Calculated properties

When diffusion of the Al self-interstitial along the Σ7 (321)[-111] symmetric tilt grain boundary in CsCl-type RuAl is calculated with RPBE (remark: not checked against measurements; the defect's lowest form includes an antisite, and might come apart), the segregation energy from the same defect in bulk RuAl (negative if bound) is -3.82 eV.